Simulation summary

Crystal & Case & Functional & Remark & Core-level O 1s binding energy (from the vacuum level of the adsorbate-free surface, calibrated to one measured line) [eV] & Core-level O 1s binding-energy shift (relative to the substrate's own line) [eV] \\
\hline
pristine monoclinic HfO$_2$(001) & surface O atom (bonded to 2 Hf, and to Si of the adsorbate; 0.1 Å below the adsorbate-free surface's top heavy atom) beside intact adsorbed trisilylamine, adsorbed at a surface density of 0.95 × 10¹⁴ per cm² & PBEsol ΔSCF on r²SCAN+rVV10 geometries & its lab check passed, but had no case like this; the surface is metastable, as it has a lower form; at best metastable, as a reacted form is lower; a bond of the surface opens & 536.89 & 0.71 \\